At the HSE06@PBE level, a freestanding sheet of cadmium bromide (CdBr2) shows a calculated smallest direct gap of 4.303 eV. According to GGA-PBEsol, triclinic lutetium silver vanadium oxide (LuAgV4O12) (P-1) (remark: without LO-TO splitting) has a highest zone-center phonon frequency of 978 cm-1.